r2SCAN+rVV10 predicts that Nb3N2 (R-3c) has a formation energy of -1.20 eV/atom.

DFT (r2SCAN) predicts that SnTa/HfSiO4 (remark: a learned potential made the glass; this method failed a lab check: effective work function on HfO₂) has an effective work function of 4.68 eV.

DFT (PBEsol) gives Ir3ZnGa2 (P4/mmm) a shear modulus of 101 GPa and a Young's modulus of 267 GPa.

r2SCAN+rVV10 gives LaInO3(001) (orthorhombic perovskite type) with a Pt(001) overlayer (remark: this method failed a lab check: a work of adhesion's change between two substrates) a work of separation of 1.99 J/m², a work of adhesion (at most twice the metal's surface energy) of 1.99 J/m² and a contact angle of 102 degrees.

DFT (r2SCAN) predicts that a (011)-oriented surface of Co3Ni5 (P2/m) has a surface energy of 2.57 J/m2.

r2SCAN+rVV10 predicts that a film of YTaO4(001) [P2/c] on 4H SiC(11-20) has a work of separation of 3.19 J/m², a shortest distance across of 1.69 Å and an interface dipole of -0.769 eV.

r2SCAN+rVV10 with HSE06 band edges predicts that ScB2(0001) [P6/mmm] on top of ZrO2(110) [P2_1/c] (remark: this method failed a lab check: a barrier's change between two metals on one substrate) has an electron barrier of 0.664 eV and a hole barrier of 4.54 eV.

HSE06 + spin-orbit coupling predicts that the InxGa1−xAs (x = 0.375)–In0.5Al0.5As0.0625P0.9375 heterointerface on a (001) In0.375Ga0.625As substrate has an electron barrier from the first layer into the second of 0.581 eV, a hole barrier from the first layer into the second of 0.607 eV, a calculated first layer's gap of 0.743 eV and a calculated second layer's gap of 1.93 eV.

r2SCAN+rVV10 predicts that a film of Na2O(110) [Fm-3m] on BaCu2O2(001) [I4_1/amd], lattice match 2 has a work of separation of 1.23 J/m², a shortest distance across of 1.77 Å and an interface dipole of -0.316 eV.

r2SCAN+rVV10 gives a film of Rh(100) [Fm-3m] on CaO(100) [Fm-3m] a shortest distance across of 2.34 Å and an interface dipole of 2.77 eV.

r2SCAN+rVV10 gives a film of Au(111) [Fm-3m] on YAlO3(100) [Pnma] a shortest distance across of 2.31 Å and an interface dipole of 0.781 eV.

a fit to the RPA's screening (on r2SCAN's bands) predicts that LuBO3 (P3_1) has an inverse range of the screening of 1.50 Å⁻¹.